* a-InGaZnO4 (low density, 5.53 g/cc), O atom (bonded to 2 In and 1 Zn; 2.95 Å from the defect) at an O vacancy (charge 0; the missing O was bonded to 1 In, 1 Ga and 2 Zn; nearest metals Ga at 1.6 Å, Zn at 1.8 Å, In at 2.2 Å, Zn at 2.6 Å and Ga at 3.5 Å): LAK on r2SCAN geometries (remark: such values missed their lab check; a learned potential made the glass) electric quadrupole coupling constant C_Q of the O-17 nucleus 4.55 MHz
* amorphous phase of In-Ga-Zn-O with 1:3:6 cation stoichiometry, O atom (bonded to 1 In, 1 Ga and 1 Zn at 1.84 to 2.05 Å), defect-free, melt-quenched sample 2: HSE06 on r2SCAN geometries (remark: such values missed their lab check; a learned potential made the glass) electric quadrupole coupling constant C_Q of the O-17 nucleus 5.64 MHz
* amorphous In-Ga-Zn oxide (In:Ga:Zn = 5:1:3), O atom (bonded to 2 In and 2 Zn at 1.95 to 2.20 Å), defect-free, quenched sample 4: r2SCAN with semicore states (remark: such values missed their lab check; a learned potential made the glass) electric quadrupole coupling constant C_Q of the O-17 nucleus -1.78 MHz
* amorphous In-Ga-Zn oxide (In:Ga:Zn = 2:1:1), O atom (bonded to 2 In and 1 Ga; 4.00 Å from the defect) at interstitial H (charge -1; as H on metal; nearest metals In at 1.9 Å, In at 1.9 Å, In at 2.9 Å, Zn at 3.3 Å and Ga at 3.4 Å): LAK on r2SCAN geometries (remark: such values missed their lab check; a learned potential made the glass; usually not the lowest form at this charge) electric quadrupole coupling constant C_Q of the O-17 nucleus 4.74 MHz
* amorphous In-Ga-Zn oxide (In:Ga:Zn = 3:1:2), O atom (bonded to 3 In and 1 Zn; 3.67 Å from the defect) at interstitial H (charge +1; as a hydroxyl; nearest metals In at 2.4 Å, In at 2.6 Å, In at 2.8 Å, In at 2.9 Å and In at 3.4 Å): HSE06 on r2SCAN geometries (remark: such values missed their lab check; a learned potential made the glass) electric quadrupole coupling constant C_Q of the O-17 nucleus 1.47 MHz
* amorphous phase of In-Ga-Zn-O with 1:3:2 cation stoichiometry, O atom (bonded to 1 In, 1 Ga and 1 Zn; 3.66 Å from the defect) at an O vacancy holding one H (charge -1; as H on metal; the missing O was bonded to 1 In and 2 Ga; nearest metals Ga at 1.8 Å, Ga at 2.0 Å, Ga at 2.8 Å, In at 3.0 Å and Zn at 3.3 Å): LAK on r2SCAN geometries (remark: such values missed their lab check; a learned potential made the glass; metals trap two of the electrons, and in HSE06 such forms are almost never as stable as charge +1; includes a lasting rearrangement of the glass) electric quadrupole coupling constant C_Q of the O-17 nucleus 4.58 MHz
* amorphous Ga2O3, O atom (neighbours Ga at 1.82 Å (which has 4 O), Ga at 1.91 Å (5 O), Ga at 1.93 Å (5 O); 2.64 Å from the defect) at an O vacancy (charge +2; the missing O was bonded to 3 Ga; nearest metals Ga at 2.6 Å, Ga at 2.8 Å, Ga at 2.8 Å, Ga at 3.0 Å and Ga at 3.2 Å): HSE06 on r2SCAN geometries (remark: such values missed their lab check; a learned potential made the glass) electric quadrupole coupling constant C_Q of the O-17 nucleus 5.00 MHz, quadrupole asymmetry parameter η 0.15
* In-Zn-O in the amorphous phase (In:Zn at. ratio 1:5), O atom (bonded to 1 In and 3 Zn; 3.18 Å from the defect) at interstitial H (charge -1; as a hydroxyl; nearest metals Zn at 2.3 Å, Zn at 2.3 Å, In at 2.5 Å, Zn at 2.6 Å and Zn at 2.6 Å): r²SCAN (remark: such values missed their lab check; a learned potential made the glass; it may ionize in a larger cell; metals trap two of the electrons, and in HSE06 such forms are almost never as stable as charge +1; includes a lasting rearrangement of the glass) electric quadrupole coupling constant C_Q of the O-17 nucleus 2.50 MHz, quadrupole asymmetry parameter η 0.80
* In-Ga-O in the amorphous phase (In:Ga at. ratio 1:2), O atom (bonded to 3 Ga; 3.01 Å from the defect) at interstitial H (charge +1; as a hydroxyl; nearest metals Ga at 2.5 Å, Ga at 2.5 Å, Ga at 2.7 Å, Ga at 3.3 Å and Ga at 3.5 Å): r²SCAN (remark: such values missed their lab check; a learned potential made the glass) electric quadrupole coupling constant C_Q of the O-17 nucleus 6.53 MHz, quadrupole asymmetry parameter η 0.51